Computed values

r²SCAN predicts that YHfAs2 (space group #166) has a bulk modulus B of 106 GPa.